According to r²SCAN+rVV10, the (10-10) surface of CaMg2Bi2 (P-3m1) (ending in half a plane of Ca over MgBi) has a specific surface energy of 0.78 J/m2.
At the r²SCAN+U level, a (110)-oriented surface of caesium hexafluorocobaltate(IV) (Fm3̄m) (2 F termination above Cs₂CoF₂) shows a specific surface energy of 0.19 J/m2.
At the r2SCAN level, the (31-1) surface of Ca2Rh3O8 (C2/m) (ending in 2 O over Rh) shows a specific surface energy of 1.10 J/m2.
At the r2SCAN level, a (0001)-oriented surface of LaTiSbO₆ (P3̄1c) (half a plane of La termination above 3 O) shows a specific surface energy of 1.21 J/m2.
According to r2SCAN, a (100)-oriented surface of Ir₂Si (Pnma) (Si termination above Ir) has a specific surface energy of 2.55 J/m2.
According to r²SCAN+rVV10, a (010)-oriented surface of lithium bisulfate (P2₁/c) (LiO termination above O) has a specific surface energy of 0.52 J/m2.
At the r2SCAN level, a (100)-oriented surface of La₄O₄Se₃ (Amm2) (half a plane of LaOSe termination above LaO) shows a specific surface energy of 0.81 J/m2.
According to r2SCAN, the (10-1) surface of La2NiRuO6 (P21/c) (ending in 2 O over O) has a specific surface energy of 1.37 J/m2.
According to r2SCAN, a (0001)-oriented surface of YIr₃B₂ (P6/mmm) (half a plane of YB₂ termination above 3 Ir) has a specific surface energy of 2.31 J/m2.
According to r2SCAN, a (101̄0)-oriented surface of LaNiZn (P6̄2m) (La termination above Ni) has a specific surface energy of 1.24 J/m2.
According to r²SCAN+U, a (101̄4)-oriented surface of calcite-type nickelous carbonate (O termination above NiCO) has a specific surface energy of 0.64 J/m2.
According to r²SCAN+rVV10, a (001)-oriented surface of Cu₂BeSiTe₄ (I4̄2m) (half a plane of Cu termination above 2 Te) has a specific surface energy of 0.62 J/m2.
According to r2SCAN, a (112̄0)-oriented surface of Mn₂GaCr₃Se₈ (R3̄m) (half a plane of Se termination above half a plane of Cr, half a plane of Se and Mn₂GaCrSe₄) has a specific surface energy of 0.75 J/m2.
At the r2SCAN level, a (101̄0)-oriented surface of α-IrSn₄ (half a plane of Sn termination above Sn) shows a specific surface energy of 0.86 J/m2.
At the r²SCAN+rVV10 level, a (0001)-oriented surface of KErTe₂ (R3̄m) (half a plane of K termination above Te) shows a specific surface energy of 0.53 J/m2.
At the r2SCAN level, the (10-12) surface of hexagonal BaTiO3 (P63/mmc) (ending in 2 O over half a plane of Ba4O4, Ti and O) shows a specific surface energy of 1.20 J/m2.